| compound | space group | measured | theory | result |
|---|---|---|---|---|
| YAlO₃ | P2₁/m | YAlO3 (perovskite structure, Pnma): longitudinal speed of sound = 8.12 km/s (polycrystal), transverse speed of sound = 4.57 km/s (polycrystal) | PBEsol | Hill shear modulus 60.53 GPa; VRH Young's modulus 159.3 GPa; VRH Poisson's ratio 0.316; polycrystalline longitudinal sound velocity 7.417 km/s; S-wave velocity of the polycrystalline material 3.849 km/s |
| ScNi₂Si | P6₃/mmc | - | PET-OMat-S (machine-learned potential) | Hill shear modulus 65.60 GPa; VRH Young's modulus 169.9 GPa; single-crystal elastic constant C11 264.3 GPa; single-crystal elastic constant C12 120.2 GPa; single-crystal elastic constant C13 82.02 GPa; single-crystal elastic constant C33 181.2 GPa |
| Mg3Cd3Zn2O8 | P4mm | - | MACE-MPA-0 (machine-learned potential) | Hill shear modulus 54.61 GPa; VRH Young's modulus 144.5 GPa; single-crystal elastic constant C11 229.2 GPa; single-crystal elastic constant C12 84.95 GPa; single-crystal elastic constant C13 105.7 GPa; single-crystal elastic constant C33 177.3 GPa |
| LuNbAl₄ | F4̄3m | - | optB88-vdW | Hill shear modulus 79.99 GPa; VRH Young's modulus 192.9 GPa; single-crystal elastic constant C11 223.7 GPa; single-crystal elastic constant C12 52.18 GPa; single-crystal elastic constant C44 76.36 GPa; VRH Poisson's ratio 0.206 |
| BaAg₂SnS₂Se₂ | C2 | - | PET-OMat-S+D3(BJ) (machine-learned potential) | Hill shear modulus 15.27 GPa; VRH Young's modulus 40.38 GPa; VRH Poisson's ratio 0.322; polycrystalline longitudinal sound velocity 3.247 km/s; S-wave velocity of the polycrystalline material 1.664 km/s; Debye temperature ΘD from the average sound velocity 187.1 K |
| Cu3Sc2InO6 | C2/m | - | r2SCAN | Hill shear modulus 41.76 GPa; VRH Young's modulus 114.3 GPa; highest Γ-point phonon frequency of the simulation cell 686.8 1/cm; mixing energy relative to CuInO₂ and CuScO₂ in the R3̄m structure 19.15 meV/atom; VRH Poisson's ratio 0.369; polycrystalline longitudinal sound velocity 6.233 km/s |
| W₂Nb₂GeSi₇ | P4mm | - | MACE-MPA-0 (machine-learned potential) | Hill shear modulus 146.6 GPa; VRH Young's modulus 361.3 GPa; single-crystal elastic constant C11 354.0 GPa; single-crystal elastic constant C12 154.0 GPa; single-crystal elastic constant C13 129.2 GPa; single-crystal elastic constant C33 510.1 GPa |
| LiSr₂NS | P4/mmm | - | SevenNet-l3i5 (machine-learned potential) | Hill shear modulus 29.51 GPa; VRH Young's modulus 74.20 GPa; single-crystal elastic constant C11 106.5 GPa; single-crystal elastic constant C12 37.61 GPa; single-crystal elastic constant C13 20.23 GPa; single-crystal elastic constant C33 93.03 GPa |
| MgAgGaSe₂S | P1 | - | PET-OMat-S (machine-learned potential) | Hill shear modulus 17.12 GPa; VRH Young's modulus 46.05 GPa; highest Γ-point phonon frequency of the simulation cell 357.4 1/cm; mixing energy relative to MgAgGaSe₃ and MgAgGaS₃ in the Cm structure -4.385 meV/atom; VRH Poisson's ratio 0.345; polycrystalline longitudinal sound velocity 4.077 km/s |
| Ti₂W₂C₃ | C2/m | - | MACE-MPA-0 (machine-learned potential) | Hill shear modulus 134.9 GPa; VRH Young's modulus 344.0 GPa; VRH Poisson's ratio 0.275; polycrystalline longitudinal sound velocity 6.470 km/s; S-wave velocity of the polycrystalline material 3.605 km/s; Debye temperature ΘD from the average sound velocity 530.8 K |
| InGa3AsSb3 | Cm | - | PET-MAD-S 1.6 (machine-learned potential) | Hill shear modulus 24.93 GPa; VRH Young's modulus 63.09 GPa; VRH Poisson's ratio 0.265; polycrystalline longitudinal sound velocity 3.406 km/s; S-wave velocity of the polycrystalline material 1.925 km/s; Debye temperature ΘD from the average sound velocity 222.3 K |
| HfSeH₂ | R3m | - | MACE-MPA-0 (machine-learned potential) | Hill shear modulus 74.80 GPa; VRH Young's modulus 172.5 GPa; single-crystal elastic constant C11 195.2 GPa; single-crystal elastic constant C12 45.31 GPa; single-crystal elastic constant C13 16.34 GPa; single-crystal elastic constant C33 200.6 GPa |
| SnSiO₄ | Cmmm | - | PBEsol | Hill shear modulus 128.6 GPa; VRH Young's modulus 327.8 GPa; VRH Poisson's ratio 0.275; polycrystalline longitudinal sound velocity 8.397 km/s; S-wave velocity of the polycrystalline material 4.679 km/s |
| Cs2MgI3Cl | Immm | - | PET-OMAD-S (machine-learned potential) | Hill shear modulus 6.97 GPa; VRH Young's modulus 18.09 GPa; highest Γ-point phonon frequency of the simulation cell 211.4 1/cm; mixing energy relative to Cs₂MgCl₄ and Cs₂MgI₄ in the I4/mmm structure 0.769 meV/atom; VRH Poisson's ratio 0.298; polycrystalline longitudinal sound velocity 2.403 km/s |
| CdHgSSe | P3m1 | - | PBEsol | Hill shear modulus 15.12 GPa; VRH Young's modulus 41.58 GPa; single-crystal elastic constant C11 76.46 GPa; single-crystal elastic constant C12 48.07 GPa; single-crystal elastic constant C13 40.63 GPa; single-crystal elastic constant C33 87.48 GPa |
| Ta2Nb2CN | Imm2 | - | PET-OMat-S (machine-learned potential) | Hill shear modulus 67.12 GPa; VRH Young's modulus 181.9 GPa; VRH Poisson's ratio 0.355; polycrystalline longitudinal sound velocity 5.143 km/s; S-wave velocity of the polycrystalline material 2.436 km/s; Debye temperature ΘD from the average sound velocity 338.3 K |
| BaCdAsH | P4/nmm | - | PET-MAD-S 1.6 (machine-learned potential) | Hill shear modulus 24.84 GPa; VRH Young's modulus 60.92 GPa; single-crystal elastic constant C11 93.79 GPa; single-crystal elastic constant C12 14.10 GPa; single-crystal elastic constant C13 22.85 GPa; single-crystal elastic constant C33 43.43 GPa |
| CuInSTe | I2₁2₁2₁ | - | PET-OMAD-S (machine-learned potential) | Hill shear modulus 20.77 GPa; VRH Young's modulus 55.67 GPa; VRH Poisson's ratio 0.340; polycrystalline longitudinal sound velocity 3.905 km/s; S-wave velocity of the polycrystalline material 1.921 km/s; Debye temperature ΘD from the average sound velocity 219.8 K |
| Sr₂ZrPbO₆ | P2₁/c | - | PBEsol | Hill shear modulus 69.89 GPa; VRH Young's modulus 179.9 GPa; highest Γ-point phonon frequency of the simulation cell 694.6 1/cm; mixing energy relative to SrZrO₃ and SrPbO₃ in the Pnma structure 1.090 meV/atom; VRH Poisson's ratio 0.287; polycrystalline longitudinal sound velocity 5.904 km/s |
| In₃Ga₂As₂Sb₃ | R3m | - | PBEsol | Hill shear modulus 25.16 GPa; VRH Young's modulus 64.72 GPa; single-crystal elastic constant C11 87.29 GPa; single-crystal elastic constant C12 34.47 GPa; single-crystal elastic constant C13 28.71 GPa; single-crystal elastic constant C33 96.08 GPa |
| Sc3Cu2Zn | P4/mmm | - | PET-OMat-S (machine-learned potential) | Hill shear modulus 39.48 GPa; VRH Young's modulus 101.6 GPa; single-crystal elastic constant C11 117.2 GPa; single-crystal elastic constant C12 61.61 GPa; single-crystal elastic constant C13 62.05 GPa; single-crystal elastic constant C33 109.5 GPa |
| CsAuZnTe₂ | Cmme | - | PET-MAD-S 1.6 (machine-learned potential) | Hill shear modulus 7.70 GPa; VRH Young's modulus 20.32 GPa; highest Γ-point phonon frequency of the simulation cell 185.4 1/cm; VRH Poisson's ratio 0.319; polycrystalline longitudinal sound velocity 2.163 km/s; S-wave velocity of the polycrystalline material 1.114 km/s |
| InGa₄AlN₆ | P3m1 | - | GFN1-xTB (tight binding) | Hill shear modulus 46.32 GPa; VRH Young's modulus 119.4 GPa; single-crystal elastic constant C11 160.9 GPa; single-crystal elastic constant C12 63.86 GPa; single-crystal elastic constant C13 52.56 GPa; single-crystal elastic constant C33 191.6 GPa |
| Si₃GeC₄ | P4̄3m | - | PET-OMAD-S (machine-learned potential) | Hill shear modulus 165.1 GPa; VRH Young's modulus 390.1 GPa; highest Γ-point phonon frequency of the simulation cell 802.1 1/cm; mixing energy relative to SiC and GeC in the F4̄3m structure 11.08 meV/atom; VRH Poisson's ratio 0.182; empirically predicted hardness HV 24.93 GPa |
| ScPt2Sn | P63/mmc | - | PET-OMat-S (machine-learned potential) | Hill shear modulus 44.74 GPa; VRH Young's modulus 121.2 GPa; single-crystal elastic constant C11 219.6 GPa; single-crystal elastic constant C12 126.4 GPa; single-crystal elastic constant C13 91.24 GPa; single-crystal elastic constant C33 200.9 GPa |
| Li₂YSbTeSe₃ | Pm | - | PET-OMAD-S (machine-learned potential) | Hill shear modulus 20.88 GPa; VRH Young's modulus 53.12 GPa; highest Γ-point phonon frequency of the simulation cell 287.9 1/cm; mixing energy relative to Li₂YSbTe₄ and Li₂YSbSe₄ in the P2/m structure 17.73 meV/atom; VRH Poisson's ratio 0.272; polycrystalline longitudinal sound velocity 3.594 km/s |
| W₂Ta₂Si₇Ge | I4mm | - | PET-MAD-S 1.6 (machine-learned potential) | Hill shear modulus 153.3 GPa; VRH Young's modulus 356.6 GPa; single-crystal elastic constant C11 378.7 GPa; single-crystal elastic constant C12 40.73 GPa; single-crystal elastic constant C13 81.12 GPa; single-crystal elastic constant C33 432.2 GPa |
| NaBe4Sb3 | R-3m | - | PET-OMat-S (machine-learned potential) | Hill shear modulus 16.33 GPa; VRH Young's modulus 43.18 GPa; single-crystal elastic constant C11 79.39 GPa; single-crystal elastic constant C12 17.71 GPa; single-crystal elastic constant C13 28.15 GPa; single-crystal elastic constant C33 58.25 GPa |
| Mo₂InC | R3m | - | PET-MAD-S 1.6 (machine-learned potential) | Hill shear modulus 82.85 GPa; VRH Young's modulus 214.1 GPa; single-crystal elastic constant C11 265.3 GPa; single-crystal elastic constant C12 116.1 GPa; single-crystal elastic constant C13 112.6 GPa; single-crystal elastic constant C33 337.8 GPa |
| Hf₃TaCN₃ | Immm | - | PET-MAD-S 1.6 (machine-learned potential) | Hill shear modulus 132.6 GPa; VRH Young's modulus 333.6 GPa; VRH Poisson's ratio 0.258; polycrystalline longitudinal sound velocity 5.420 km/s; S-wave velocity of the polycrystalline material 3.095 km/s; Debye temperature ΘD from the average sound velocity 452.9 K |
| SnSiGe4N8 | Pm | - | PBEsol | Hill shear modulus 68.63 GPa; VRH Young's modulus 176.9 GPa; highest Γ-point phonon frequency of the simulation cell 925.1 1/cm; mixing energy relative to SnSi₅N₈ and SnGe₅N₈ in the Pm structure 17.51 meV/atom; VRH Poisson's ratio 0.289; empirically predicted hardness HV 10.36 GPa |
| TiRuCoGa | F-43m | - | HSE06 | Hill shear modulus 137.4 GPa; VRH Young's modulus 342.9 GPa; single-crystal elastic constant C11 396.4 GPa; single-crystal elastic constant C12 142.0 GPa; single-crystal elastic constant C44 144.6 GPa; VRH Poisson's ratio 0.248 |